r²SCAN+rVV10 run on orthorhombic (Pca2_1) ZrO2(001) ferroelectric capacitor with V-terminated VN(111) electrodes at zero bias, slab spanning 8 cation planes, NaCl-structure VN constrained to the film's in-plane lattice, one domain, abrupt interfaces, P referenced to cubic fluorite and directed away from the interface where plane numbering starts (remark: not checked against measurements; the electrode is strained by up to 5.0%) finished: density of states at the Fermi level in cation plane 1 = 0.087 per eV per cation, density of states at the Fermi level in cation plane 2 = 0.0057 per eV per cation, density of states at the Fermi level in cation plane 3 = 0.00053 per eV per cation, density of states at the Fermi level in cation plane 4 = 4.2e-05 per eV per cation, density of states at the Fermi level in cation plane 5 = 5.7e-05 per eV per cation, density of states at the Fermi level in cation plane 6 = 0.00066 per eV per cation
r²SCAN+rVV10 run on wurtzite-type Al0.67Sc0.33N(0001) capacitor with Si-terminated CoSi2(111) electrodes at zero bias, 8 cation planes thick, ordered alloy with zigzag chains of the rarer cation, fluorite-type CoSi2 strained to fit the film, abrupt single-domain model, planes counted from the interface that the polarization points away from (remark: not checked against measurements; an electrode reconstructed) finished: density of states at the Fermi level in cation plane 1 = 0.012 per eV per cation, density of states at the Fermi level in cation plane 2 = 0.0011 per eV per cation, density of states at the Fermi level in cation plane 3 = 0.00015 per eV per cation, density of states at the Fermi level in cation plane 4 = 3.7e-05 per eV per cation, density of states at the Fermi level in cation plane 5 = 9.5e-05 per eV per cation, density of states at the Fermi level in cation plane 6 = 0.00063 per eV per cation